Calculated properties

Formula	Case	Functional	Remark	Zn 1s BE shift (initial state only) vs. mean Zn BE of the defect-free film [eV]	Initial-state zinc 1s core-electron binding energy minus that of the same atom without the defect [eV]
a-InGaZnO4 obtained at a quenching rate of 270 K ps⁻¹	Zn atom (bonded to 4 O; 2.81 Å from the defect) at an O vacancy holding one H (charge +1; as H on metal; the missing O was bonded to 2 In and 2 Zn; nearest metals In at 1.9 Å, In at 2.4 Å, Zn at 2.8 Å, Zn at 2.8 Å and Zn at 3.0 Å)	DFT (r2SCAN)	not checked against measurements; a learned potential made the glass; without the cell's charged background, about 0.2 eV higher per unit of positive charge; with the core hole its sign may differ	0.57	0.22